Simulation summary

With r2SCAN meta-GGA, we obtain for Ag2Sn (I4/mmm) a principal EFG component V_zz at the Ag site of -3.78 ×10²¹ V/m², an Ag quadrupolar asymmetry parameter η_Q of 0.00, a principal EFG component V_zz at the Sn site of -13.0 ×10²¹ V/m² and a Sn quadrupolar asymmetry parameter η_Q of 0.00.

With r2SCAN meta-GGA, we obtain for TiTa2Sn (Cmcm) a principal EFG component V_zz at the Ti site of -2.91 ×10²¹ V/m², a Ti quadrupolar asymmetry parameter η_Q of 0.61, a Ti quadrupolar coupling constant C_Q (absolute value) of 17.4 MHz, a max. NQR freq. (Ti) of 3.57 MHz, a principal EFG component V_zz at the Sn site of 8.24 ×10²¹ V/m² and a Sn quadrupolar asymmetry parameter η_Q of 0.59.

Calculations on PuHCl5 (C2/c) with r2SCAN+rVV10 yield a principal EFG component V_zz at the H site of 0.57 ×10²¹ V/m², a H quadrupolar asymmetry parameter η_Q of 0.11, a H quadrupolar coupling constant C_Q (absolute value) of 0.039 MHz and a max. NQR freq. (H) of 0.030 MHz.

Calculations on Ca3Cu3Zn (Cmcm) with r2SCAN meta-GGA yield a principal EFG component V_zz at the Zn site of -3.77 ×10²¹ V/m², a Zn quadrupolar asymmetry parameter η_Q of 0.87, a Zn quadrupolar coupling constant C_Q (absolute value) of 11.1 MHz and a max. NQR freq. (Zn) of 3.01 MHz.